Computed values

α-cristobalite SiO2(101) slab with 4.9 single Si–OH groups per square nanometer of surface, reaction O-H* + Sn(iPr)(NMe2)3 → O-Sn(iPr)(NMe2)2* + HNMe2 (first ligand exchange), A_cell = 1.63 nm² by r²SCAN+rVV10 => highest occupied level of the slab (before the step, relative to vacuum) -8.31 eV, lowest unoccupied level of the slab (before the step, relative to vacuum) -1.60 eV
β-Si3N4(0001) with respective NH2 and NH surface densities of 6.0 and 6.0 nm⁻², reaction N-SiMe(NMe2)2* + NH3 → N-SiMe(NH2)(NMe2)* + HNMe2 (co-reactant's ligand exchange; following N-H* + SiMe(NMe2)3 → N-SiMe(NMe2)2* + HNMe2; the grafted Si is bonded to one NH of the surface), A_cell = 1.50 nm² by r²SCAN+rVV10 => highest occupied level of the slab (after the step, with any gaseous product gone, relative to vacuum) -4.48 eV, lowest unoccupied level of the slab (after the step, with any gaseous product gone, relative to vacuum) -0.67 eV, change in the cell's outward dipole (after the step, with any gaseous product gone, from the surface before the step) -0.03 e Å
adsorbate-free (1-102) surface of alpha-phase Al2O3, etch step (*F)2(*O)(*OH)2AlF → the surface without it + AlF3(g) (AlF3 leaving; once the site has reacted with 3 HF), A_cell = 1.22 nm² by r²SCAN+rVV10 => highest occupied level of the slab (before the step, relative to vacuum) -6.79 eV, lowest unoccupied level of the slab (before the step, relative to vacuum) -1.97 eV